Simulation summary

- a-In-Ga-O (cation ratio In:Ga = 1:5), Ga atom (bonded to 5 O at 1.87 to 2.04 Å), undefected host, quenched structure no. 8: r2SCAN (remark: such values missed their lab check; a learned potential made the glass) ⁷¹Ga quadrupole coupling C_Q (eQV_zz/h) 9.4 MHz, EFG asymmetry parameter η 0.36
- a-In-Zn-O (cation ratio In:Zn = 2:1), O atom (bonded to 1 In and 2 Zn at 1.94 to 2.08 Å), undefected host, quenched structure no. 7: HSE06 on r2SCAN geometries (remark: such values missed their lab check; a learned potential made the glass) ¹⁷O C_Q 6.49 MHz
- Mo_Si at the (112)[11̄0] symmetric tilt grain boundary in C11b WSi₂, segregation site: most compressed Si, boundary area per solute atom = 0.82 nm²: r2SCAN (remark: not checked against measurements) bulk-to-segregation-site energy difference for the solute, substitutional in bulk WSi₂ as reference (negative = exothermic segregation) -0.49 eV
- elementary step CH₃OH* ⟶ CH₃O* + H* on a Ru(0001) surface precovered with 4-isopropyltoluene at 0.6 nm⁻², 1.59 nm² cell, cymene: p-cymene: optB88-vdW//rev-vdW-DF2 (remark: the same calculation in rev-vdW-DF2 missed its lab check on clean surfaces' barriers) forward activation barrier from the adsorbed reactant 0.71 eV, ETS − E(separately adsorbed products) 1.29 eV